| Compound | Symmetry | Theory | Formation enthalpy [eV/atom] |
|---|---|---|---|
| Ti₄₇MnIn₁₆ | Cm, monoclinic | r2SCAN | -0.2 |
| Na₃SmBr₆ | R3, rhombohedral | r2SCAN | -1.9 |
| double perovskite La₂ZnIrO₆ | - | r2SCAN | -2.5 |
| ScNiCu | Imma, orthorhombic | r2SCAN | -0.4 |
| YCu₄P₂ | P4₂/mnm, tetragonal | r2SCAN | -0.6 |
| ZrVFe | Amm2 | r2SCAN | -0.1 |
| TiNb4C4 | C2/m | r2SCAN | -0.8 |
| ZrW24Mo7 | Fm-3m | r2SCAN | 0.0 |